Calculated properties

Formula	System	Functional	Remark	Reaction energy of ligand uptake [eV]
fluorinated α-Al2O3(0001), with 15.3 F per nm²	reaction Al* + F* + HBr(g) → AlBr* + HF(g) at a top Al atom (originally bonded to 3 O and 3 F), 1.37 nm² cell	rev-vdW-DF2//r2SCAN+rVV10	not checked against measurements	1.40
α-AlF₃(01-12) with one extra AlF₃ formula unit	reaction Al* + F* + CH4(g) → Al(CH3)* + HF(g) at the added Al atom (originally bonded to 5 F), 1.92 nm² cell	rev-vdW-DF2//r2SCAN+rVV10	not checked against measurements	1.73
surface-chlorinated monoclinic HfO₂(-111) (Cl coverage: 9.2 atoms/nm²)	reaction Hf* + Cl* + CH4(g) → Hf(CH3)* + HCl(g) at a top Hf atom (originally bonded to 4 O and 3 Cl), 1.31 nm² cell	rev-vdW-DF2//r2SCAN+rVV10	not checked against measurements; includes the strain of a crowded layer; may include a rearrangement of the surface	1.50
(001) surface of SnF₄	reaction Sn(CH3)3* + F* + Al(CH3)3(g) → Sn(CH3)4* + AlF(CH3)2(g) at a top Sn atom (originally bonded to 6 F), 1.65 nm² cell	rev-vdW-DF2//r2SCAN+rVV10	not checked against measurements; a state is an ion pair, not a neutral adsorbed molecule; a state may be metastable	-0.89